First-principles data

When an O atom (bonded to 3 In; 2.20 Å from the defect) at an O vacancy holding one H (charge +1; as H on metal; the missing O was bonded to 4 In; nearest metals In at 2.0 Å, In at 2.1 Å, In at 2.2 Å, In at 2.8 Å and In at 3.7 Å) in amorphous oxide with a metal composition of In:Ga:Zn = 4:1:1 is calculated with r²SCAN (remark: not checked against measurements; a learned potential made the glass; without the cell's charged background, about 0.2 eV higher per unit of positive charge; with the core hole its sign may differ), the initial-state O 1s binding-energy shift (relative to its element's mean in the defect-free film) is -0.19 eV and the initial-state O 1s binding-energy shift (relative to the same atom without the defect) is -0.27 eV.
When the decomposition of surface-bound SiH₂N(CH₃)₂ to surface-bound N(CH₃)₂ and SiH₂ on silicon-terminated tetragonal MoSi₂(112) is calculated with harmonic transition-state theory on RPBE//rev-vdW-DF2, the log10 of the forward rate constant in s⁻¹ (200 °C) is 9.7, the log10 of the forward rate constant in s⁻¹ (300 °C) is 10.3, the log10 of the forward rate constant in s⁻¹ (400 °C) is 10.7 and the log10 of the backward rate constant in s⁻¹ (300 °C, per site at unit coverages) is 6.8.
We ran r2SCAN+rVV10 on polar orthorhombic (space group No. 29, Pca2_1) ZrO₂ containing Ta on 12.5% of cation sites and compensating cation-site vacancies on 3.12% of cation sites (stress-free, one quasi-random Zr27Ta4O64 cell, uniform polarization reversal with the polar and spacer layers swapping roles) (remark: this method missed its lab check; real films switch at far lower fields) and found that its intrinsic coercive field from the path's steepest slope (forward) is 7.6 MV/cm and its intrinsic coercive field from the path's steepest slope (backward) is 7.5 MV/cm.
When amorphous SiOₓ with x = 1.5 is calculated with r2SCAN+rVV10 (remark: the glass is a bond-switching model), the density is 2.22 g/cm³.
We ran r2SCAN+rVV10 on an isolated slab with 3 metal-atom layers built from bulk ferroelectric Pca21 HfO₂ in the (111) orientation (polar axis c, in-plane lattice relaxed, with areas as cut, bare) (remark: not checked against measurements; includes the effect of the field from its faces' net charge) and found that its energy gained by relaxing the in-plane lattice is 35.6 meV per cation.
We ran r2SCAN+rVV10//rev-vdW-DF2 on Si₂H₆(ads) on NiSi(111) with Ni/Si termination (remark: the same calculation in rev-vdW-DF2 missed its lab check on binding energies; some starts fell apart, so it may be short-lived) and found that its harmonic free energy of adsorption at 10 Pa (200 °C) is 0.62 eV, its harmonic free energy of adsorption at 10 Pa (300 °C) is 0.87 eV and its harmonic free energy of adsorption at 10 Pa (400 °C) is 1.12 eV.
We ran harmonic transition-state theory on optB88-vdW//rev-vdW-DF2 on the reaction Ru(Me-amd)(CO)2* → Ru(CO)2* + Me-amd* on Ru(0001) (Me-amd: N,N'-dimethylacetamidinate) (remark: the same calculation in rev-vdW-DF2 missed its lab check on barriers; DFT didn't follow the whole path) and found that its log10 of the forward rate constant in s⁻¹ (200 °C) is 2.6, its log10 of the forward rate constant in s⁻¹ (300 °C) is 4.7, its log10 of the forward rate constant in s⁻¹ (400 °C) is 6.1 and its log10 of the backward rate constant in s⁻¹ (300 °C, per site at unit coverages) is 4.7.
We ran RPBE//rev-vdW-DF2 on the reaction acac* → CH3C(O)CHC(CH2)O* + H* on Si-terminated MnP-type RhSi(011) (axes b < a < c) (acac: acetylacetonate) (remark: not checked against measurements) and found that its reaction energy (each species adsorbed separately) is -0.31 eV.
When intact adsorbed CpH on pristine Cu(111) (coverage 1.14 per nm²) is calculated with r2SCAN on r2SCAN+rVV10 geometries, the work function with the adsorbate is 3.72 eV.
When Cuᵢ in 4H-carborundum (in its lowest form at each charge) is calculated with HSE (remark: not checked against measurements), the lowest principal value of the elastic dipole (positive if it expands the crystal) (charge +1, Fermi level at the valence band top) is 11.8 eV, the middle principal value of the elastic dipole (positive if it expands the crystal) (charge +1, Fermi level at the valence band top) is 16.2 eV and the highest principal value of the elastic dipole (positive if it expands the crystal) (charge +1, Fermi level at the valence band top) is 16.2 eV.
When an isolated slab of 6 cation layers cut parallel to the (001) plane of β-Ga₂O₃ (space group C2/m) (indexed on a 12.2 × 3.0 × 5.8 Å cell, 2×1 cell, with 5 H2O taken up on each face per 37 Å² cell) is calculated with r2SCAN+rVV10 (remark: not checked against measurements), the energy relative to the bulk β (C2/m) phase and free H2O at 0 K is -215.0 meV per cation.
We ran r2SCAN with spin–orbit coupling + Boltzmann transport with a constant mean free path on SrNb4O6 in P4/mmm (r2SCAN structure) (remark: not checked against measurements) and found that its transverse orbital magnetoresistance Δρ/ρ (averaged over three axes, with field times mean free path at 100 T nm) is 1.7 %, its transverse orbital magnetoresistance Δρ/ρ (averaged over three axes, with field times mean free path at 1000 T nm) is 89 %, its longitudinal orbital magnetoresistance Δρ/ρ (averaged over three axes, with field times mean free path at 100 T nm) is 1.0 % and its longitudinal orbital magnetoresistance Δρ/ρ (averaged over three axes, with field times mean free path at 1000 T nm) is 18 %.
When pseudomorphic V/Nb(110) is calculated with GGA-PBEsol (remark: the same calculation in r2SCAN+rVV10 missed its lab check on wetting), the energy per atom to add monolayer 1 from the unstrained bulk metal (negative if it wets) is 0.40 eV, the energy per atom to add monolayer 2 from the unstrained bulk metal is -0.03 eV, the energy per atom to add monolayer 3 from the unstrained bulk metal is 0.11 eV, the change in surface energy from the first monolayer, against the bulk metal is 0.84 J/m² and the energy per atom to bury the first monolayer under the substrate's top layer is -0.27 eV.
We ran DD-r2SCAN on Y_Zr in zirconium(IV) silicate in I4₁/amd (in its lowest form at each charge) (remark: not checked against measurements) and found that its lowest principal value of the elastic dipole (positive if it expands the crystal) (charge -1, Fermi level at the valence band top) is 12.2 eV, its middle principal value of the elastic dipole (positive if it expands the crystal) (charge -1, Fermi level at the valence band top) is 12.2 eV and its highest principal value of the elastic dipole (positive if it expands the crystal) (charge -1, Fermi level at the valence band top) is 13.4 eV.
When the reaction B-N + H2 → B-H + H-N of one molecule with one B-N bond in amorphous SiBCN with 8% H (modelled as Si28B24N54C8H10) (at one 1.55 Å bond picked for a low transition state, with the attacked B bonded to 3 N, and the leaving N to 2 B and 1 Si at angles of 105° and 118° to the bond) is calculated with rev-vdW-DF2 on r2SCAN+rVV10 geometries (remark: the same calculation in r2SCAN+rVV10 missed its lab check on reaction energies; the glass is a bond-switching model; this glass's gap and easiest reactions may be those of defects), the reaction energy (from the free gas and the empty glass, negative if favourable) is -1.02 eV.
We ran optB88-vdW//rev-vdW-DF2 on the surface reaction W((CH₃)₃CN)_ads → W_ads + (CH₃)₃CN_ads on W(110) (remark: the same calculation in rev-vdW-DF2 missed its lab check; a bond is so stretched that an adsorbate may be little more than its pieces; a ligand is bound by another atom than usual; the saddle has no imaginary mode on a rigid slab; the path may not begin at the reactant's pose) and found that its activation barrier from the adsorbed reactant is 0.77 eV.
We ran r2SCAN+rVV10 on butanal adsorbed on diamond(100)-(2×1), with one H on each dimer atom (coverage 0.99 per nm², intact) and found that its shortest nonbonded distance from adsorbate C to surface H is 2.58 Å.
When Cᵢ in alpha-quartz silicon(IV) oxide (charge -2, atom: C with 1 O at 1.45 Å and 2 Si at 1.75 Å, part of the defect) is calculated with PBEsol ΔSCF on r2SCAN geometries (remark: such values missed their lab check), the core-level C 1s binding-energy shift (relative to C on Si's site at charge 0) is -11.01 eV.
When dissociative electron attachment to gas-phase TaF(NH₂) yielding Ta(NH₂)⁻ + F is calculated with r2SCAN-D4//ωB97X-D3(BJ) (remark: not checked against measurements; a ground state's spin is unsure), the thermochemical threshold energy at 0 K is 6.43 eV.
We ran DD-PBE0 on HSE06 geometries on V_Hf in hafnon (hafnium(IV) silicate) (charge +1, spin 1/2, about C1 symmetry, nucleus: Hf with 8 O at 2.05 to 2.38 Å, 2.34 Å from the atom with the most spin) (remark: the state is in doubt; the isotropic part lacks core polarization) and found that its isotropic ¹⁷⁷Hf hyperfine coupling a is -12.4 MHz and its axial ¹⁷⁷Hf hyperfine coupling b (A∥ = a + 2b) is -0.58 MHz.
We ran transition-state theory on r2SCAN+rVV10 on the reaction Si(nPr)(OMe)3 → Si(nPr)(OMe)2* + OMe* (Si(nPr)(OMe)3 = trimethoxy(propyl)silane) on bare Mo(110) surface (1.12 nm² cell, gas at 10 Pa) (remark: this method missed its lab check on sticking probabilities; a lower path may exist; the adsorbed molecule has a nearly broken bond) and found that its log10 of the net rate per site in s⁻¹, ignoring competing reactions (150 °C) is 4.3, its log10 of the net rate per site in s⁻¹, ignoring competing reactions (250 °C) is 4.3, its log10 of the net rate per site in s⁻¹, ignoring competing reactions (350 °C) is 4.2 and its log10 of the net rate per site in s⁻¹, ignoring competing reactions (450 °C) is 4.0.
When the etch step (*Si)2(*SiF)SiF + HF(g) → (*Si)2SiF2 + *SiHF (HF breaking the Si-Si dimer bond; doped with P; P in place of a subsurface Si, two bonds from the site) on silicon (100) surface in the 2×1 reconstruction with one fluorine atom at each end of every dimer (1.18 nm² cell) is calculated with r2SCAN+rVV10 (remark: this method missed its lab check on barriers; a state is metallic, and so sensitive to the k-mesh; for very heavy doping, and the dopant's effect is uncertain by about 0.1 eV), the activation barrier (from the adsorbed state) is 1.55 eV, the transition-state energy (relative to the separated reactants) is 1.14 eV and the reverse barrier is 2.69 eV.
We ran ωB97M-V/SMD//B3LYP-D4 on the aqueous cleavage of the Si-N bond of Si(NH2)2F-NHSiH3 (a cluster model of silicon nitride) by H2O2 (keeping its O-O bond) (3 further explicit waters, etchant at 1 mol/L, an alternative to the lowest path found, associative path) (remark: this method missed its lab check; a structure keeps a stray imaginary mode; ωB97M-V's Si-N barriers are far below those from measured etch rates) and found that its Gibbs energy barrier at 25 °C (largest rise from the reactants or any minimum reached first) is 53.7 kJ/mol.
When a top In atom (originally bonded to 5 O) carrying 3 Cl and 1 N2H4 (the surface has 3 H on its O atoms) on clean bixbyite In₂O₃(111) (1.78 nm² cell) is calculated with r2SCAN+rVV10 (remark: a state may be metastable), the Bader charge of the In atom is 1.77 e, the total Bader charge of the ligands is -1.81 e, the outward displacement of the In atom is 2.46 Å, the length of the In atom's shortest bond to the surface is 2.01 Å and the number of the In atom's remaining bonds to the surface is 1.